Computed values

PaO2 in Fm-3m by DFT (LDA) -> electronic density of states near the Fermi level (within about 0.4 eV) 1.012 states/eV per atom